Computed values

dissociation of adsorbed SiH₃I into SiH₃* and I* on Si-terminated NbSi₂(101̄2)
functional: RPBE//rev-vdW-DF2
remark: it probably has a faster way to split
transition-state energy relative to the gas-phase reactant: 0.51 eV

amorphous SiO₂ with 4.1 OH per 100 Å² of surface, reaction OH* + MeSH → SMe* + H2O (MeSH = methanethiol), simulation cell cross-section 1.45 nm²
functional: r2SCAN+rVV10
remark: not checked against measurements; one patch of a glass that a learned potential made; the reference surface relaxed to a lower form; the slab has a lower form
reaction energy from the separated reactants to the adsorbed products: 0.32 eV
ΔE_rxn (separated reactants → separated products): 0.76 eV
desorption energy of the gaseous by-product: 0.44 eV

antipolar o-HfO₂ (001) film (Pbca, freestanding, 6 cation layers thick), indices based on a 10.0 × 5.2 × 5.0 Å unit cell, +3% in-plane biaxial strain, no adsorbates
functional: r2SCAN+rVV10
remark: the same calculation in HSE06 missed its lab check; the k-mesh can miss a band edge
ionization energy (IE) from the bulk VBM to the mean vacuum level of the two faces: 8.35 eV

gas-phase dissociative ionization e⁻ + MoO2Cl(NEt2) → MoO2(NEt2) + Cl⁺ + 2 e⁻
functional: ωB97M-V//ωB97X-D3(BJ)
remark: not checked against measurements
thermochemical reaction threshold ΔE(0 K): 17.25 eV

near-surface C diffusion into the Si-terminated NiSi₂(111) slab, carbon at 2.0 atoms per nm², moving from its lowest energy minimum at depths up to 2.58 Å to its lowest at depths of 2.58 to 5.16 Å
functional: BEEF-vdW on rescaled rev-vdW-DF2 geometries
remark: not checked against measurements
overall barrier height excluding zero-point energy: 0.94 eV

2×1-reconstructed Si(100) slab with both atoms of every dimer singly Cl-terminated, C atom (in C11H13Hf; bonded to 3 H and Hf) of reacted HfCp2Me2 (split into C11H13ClHf (with Cl from the slab, with no bond to the surface) and CH3 (on Si)), 0.85 nm⁻² coverage
functional: r2SCAN ΔSCF on r2SCAN+rVV10 geometries
remark: not checked against measurements; other products may be lower
core-level C 1s binding-energy shift (relative to C bonded to 3 H and Hf in gaseous HfCp2Me2): -0.34 eV
initial-state part of the C 1s shift (relative to C bonded to 3 H and Hf in gaseous HfCp2Me2): 0.53 eV
final-state (screening) part of the C 1s shift (relative to C bonded to 3 H and Hf in gaseous HfCp2Me2): -0.87 eV

HfZrO4 (space group Pc), F on O's site, an ordered alloy, in its lowest form at each charge
functional: DD-r2SCAN
remark: not checked against measurements
lowest principal elastic dipole moment at charge +1 and E_F = E_v (positive sign: defect expands the lattice): -3.2 eV
intermediate principal double-force moment of the defect (elastic dipole, positive = expansive), charge +1, Fermi level at the top of the valence band: 1.2 eV
P_1 in the +1 charge state for E_F = E_v (elastic dipole principal values ordered P_1 ≥ P_2 ≥ P_3, positive for dilatation of the crystal): 3.3 eV

(Ga, Nb) co-doped monoclinic ZrO₂ (P21/c) with 3.12% Ga and 3.12% Nb on the cation sites, zero stress, one Zr₃₀GaNbO₆₄ special quasirandom structure (SQS)
functional: LDA
remark: not checked against measurements
ΔE vs. Pca2_1: -39.5 meV per formula unit

NH2NH adsorbed on Ir(111) precovered with 1.2 (MeCp) per nm², 1.61 nm² cell
functional: RPBE//rev-vdW-DF2
remark: the same calculation in rev-vdW-DF2 missed its lab check on clean surfaces; the clean surface's cell may differ in width
adsorption energy difference from the bare surface (positive if weaker): 0.35 eV

complex of Al(CH₃)₂ with NH₃ produced in the gas-phase abstraction reaction between AlH(CH₃)₂ and NH₂, calculated as a doublet
functional: ωB97M-V//ωB97X-D3(BJ)
remark: not checked against measurements
enthalpy relative to the separated reactants at 298 K: -165.2 kJ mol⁻¹

oxygen interstitial (O_i) in amorphous In-Ga oxide with In:Ga = 2:1, at a site where it rests at charge 0 as a peroxide ion, with O bonded to Ga at 2.03 Å, In at 2.17 Å, In at 2.58 Å, and O bonded to Ga at 2.13 Å, In at 2.23 Å, Fermi level at the conduction band minimum, against ½O2
functional: DD-PBE0
remark: a learned potential made the glass; not checked against measurements, and a related check on crystals missed; one site in one model
E_f (q = 0): 0.67 eV
E_f (q = -2): -0.91 eV

a-InGaZnO₄ (cooling rate 270 K/ps), Ga atom (bonded to 4 O at 1.81 to 1.94 Å), defect-free, melt-quenched sample 5
functional: HSE06 on r2SCAN geometries
remark: such values missed their lab check; a learned potential made the glass
⁷¹Ga QCC (C_Q): -25.7 MHz

clean (0001) facet of Co, reaction MoO2Br2 → MoOBr2* + O*, simulation cell cross-section 0.84 nm²
functional: r2SCAN+rVV10
remark: this method missed its lab check on barriers; from a constrained structure, not a true saddle
TS energy relative to separated reactants: -2.38 eV

WSi₂ (space group I4/mmm, No. 139), off-center N on the W site
functional: LAK + defect scattering theory
remark: not checked against measurements; only the initial slope, as a whole at.% may add far less
Tr(Δρ_0)/(3c) (c → 0): 98.1 μΩ cm per at.%

reaction W(Cp)* → W(cyclo[CCHCHCHCH])* + H* on W(110)
functional: optB88-vdW//rev-vdW-DF2
remark: the same calculation in rev-vdW-DF2 missed its lab check
forward barrier E_a,fwd, referenced to the adsorbed reactant: 0.75 eV

interstitial N in a stack of amorphous HfO2 between TiN(001) electrodes with 5.2 more O per nm², 1.2 Å from the electrode's outer plane at interface 1, 8.6×10¹³ per cm²
functional: r²SCAN
remark: one site in one model; includes another atom's leaving its site
ΔN_Bader of the electrode due to the defect (positive for electrons gained): -1.26
length of the N atom's shortest bond, to N: 1.38 Å
Bader partial charge of N: -0.92 e

single Al atom on suspended pristine graphene, 6% biaxial tension applied
functional: HSE06+rVV10 on r2SCAN+rVV10 geometries
remark: not checked against measurements
ΔE‡ for passage through the sheet, relative to the landing site: 5.63 eV

H-terminated 4H-SiC(0001̄) with bilayer steps, reaction H* + H* → H2(g) (recombinative desorption) at an atom of a step's edge and a top atom bonded to it (Si-H and C-H), periodic surface cell, 2.62 nm²
functional: r2SCAN+rVV10
TS distance between the two H atoms that become bonded: 0.93 Å
TS bond length of the Si–H bond that is cleaved: 1.77 Å
TS bond length of the C–H bond that is cleaved: 1.73 Å
lower bound on the imaginary frequency of the transition state: 1024 cm⁻¹

AuNaGe (space group Imm2, No. 44), structure optimized with r2SCAN, axes chosen so that c > b > a
functional: r2SCAN with spin–orbit coupling
average Fermi velocity: 8.23 ×10⁵ m/s

ZrN (space group Fm3̄m, No. 225), Ru solute, Δμ_i ≤ 0 and vacancy E_f ≥ 0 as the only bounds on the rich limits, no limits from other compounds
functional: optB86b-vdW on r2SCAN geometries
remark: not checked against measurements
equilibrium activation energy for diffusion by the interstitial mechanism, relative to its most stable site (Zr-rich limit): 5.13 eV
equilibrium activation energy for diffusion by the interstitial mechanism, relative to its most stable site (N-rich limit): 6.93 eV

perovskite SrTiO3 with 6 Ba for Sr in 8 formula units, one quasi-random cell, stress-free, space group Cm, pseudocubic axes a ≤ b ≤ c
functional: LDA
remark: the same calculation in r2SCAN+rVV10 missed its lab check; the cell is polar, so this may be a frozen ferroelectric's response; omits the quantum motion that keeps real SrTiO3 non-polar
soft-mode frequency along the a axis: 93 cm⁻¹
wavenumber of the soft transverse optical phonon polarised along b: 105 cm⁻¹
soft-mode frequency (E ∥ c): 105 cm⁻¹
soft-mode share of the a-axis lattice permittivity: 0.40
fractional soft-mode contribution to ε_ion along b: 0.14
relative contribution of the soft mode to the lattice dielectric constant along c: 0.14

wz-Al₀.₆₇Sc₀.₃₃N with a cation-site La concentration of 16.7%, (0001) layer biaxially strained by +2%, one Al₂₄Sc₁₆La₈N₄₈ quasirandom cell, no configurational averaging
functional: r²SCAN
remark: not checked against measurements
√(C_33^D/ρ): 7.26 km/s

wurtzite AlN with 25% Mg and 12.5% Ta on the cation sublattice, +1% biaxially strained (0001) film, disorder represented by a single Al₃₀Mg₁₂Ta₆N₄₈ SQS, concerted polarization flip through the flat-layered hexagonal structure
functional: r²SCAN
remark: not checked against measurements
ΔE_sw (switching barrier): 171.5 meV per formula unit
E_reversed − E_initial (dopants fixed in place): -0.5 meV per formula unit
spontaneous polarization P_s (half the switched charge along c): 116.9 μC cm⁻²

the gas-phase reaction SiMe3(CF3) → SiMe3 + CF3
functional: a collision-limit estimate on PBE0-D3(BJ)
remark: not checked against measurements
common logarithm of an upper bound on the high-pressure-limit rate constant in s⁻¹ at 200 °C: -20.9
common logarithm of an upper bound on the high-pressure-limit rate constant in s⁻¹ at 300 °C: -13.9
common logarithm of an upper bound on the high-pressure-limit rate constant in s⁻¹ at 400 °C: -8.9

rhombohedral GeTe, Bᵢ
functional: r2SCAN+rVV10
remark: the spin is unsure; a lower state may be missing
number of unpaired electrons in the +3 charge state: 0.0
number of unpaired electrons in the +1 charge state: 0.0
number of unpaired electrons in the 0 charge state: 1
number of unpaired electrons in the -2 charge state: 1
number of unpaired electrons in the -3 charge state: 0.0

the reactant complex of the gas-phase reaction Ru(C6H6) + Si(OH)(NH2)3 → RuH(OSi(NH2)3)(C6H6), triplet; second reactant: a molecular model of a silanol on nitride; surface modeled: silicon nitride
functional: ωB97M-V//ωB97X-D3(BJ) (ωB97X-V for some structures)
remark: not checked against measurements
enthalpy relative to the separated reactants at 298 K: -112.7 kJ mol⁻¹

unimolecular decomposition of SiH(OSiH₃)(g) to Si(OSiH₃)(g) and H(g)
functional: PBE0-D3(BJ)//ωB97X-D3(BJ)
remark: not checked against measurements
ΔE_diss(0 K): 2.98 eV

amorphous In-Ga-Zn oxide (In:Ga:Zn = 4:2:3), O atom (bonded to 2 In and 2 Zn at 1.94 to 2.17 Å), defect-free, quenched sample 2
functional: r²SCAN
remark: such values missed their lab check; a learned potential made the glass
oxygen-17 quadrupolar coupling C_Q: 3.66 MHz
quadrupole asymmetry parameter η: 0.39

two-atom system of uncharged Li and Cs in free space, collision: head-on, energy: CM frame, electronic state: lowest found
functional: scalar-relativistic LDA
remark: not checked against measurements
distance of closest approach at 1000 eV: 0.344 Å
distance of closest approach at 3000 eV: 0.2092 Å

reaction 23 NiSi(s) + Ni(Me-amd)2(g) → 12 Ni2Si(s) + Si3N4(s) + 8 SiC(s) + 9 H2(g), Me-amd: N,N'-dimethylacetamidinate
functional: optB88-vdW//rev-vdW-DF2
remark: this method missed its lab check, putting depositions too far uphill
reaction energy (electronic): -9.29 eV
Δ_rG at 200 °C, p_i = 1 bar for every gas: -14.75 eV
Δ_rG at 300 °C, p_i = 1 bar for every gas: -15.51 eV
Δ_rG at 400 °C, p_i = 1 bar for every gas: -16.26 eV

hydroxylated monoclinic ZrO₂ (1̄11) surface with a bridging OH density of 4.5 nm⁻², reaction C2H3O2* + H2 → AcOH + H* at a full inhibitor layer of acetic acid (bound by AcOH + OH* → C2H3O2* + H2O; 4.5 per nm²), simulation cell cross-section 1.33 nm²
functional: ωB97M-V//r2SCAN+rVV10
remark: r2SCAN+rVV10 missed its lab check on layers' densities and losses
reaction energy from the separated reactants to the adsorbed products: 1.04 eV
ΔE_rxn (separated reactants → separated products): 2.35 eV
desorption energy of the gaseous by-product: 1.31 eV

H-covered Si(001)-2×1, reaction Cl(g) + H* → HCl(g) (abstraction by a radical) at a surface Si atom, 2.36 nm² cell
functional: rev-vdW-DF2//r2SCAN+rVV10
remark: not checked against measurements; an electron probably moves on adsorption; other bonds change too; the surface has already gained unpaired spins
E_ads before reaction (negative = bound): -1.81 eV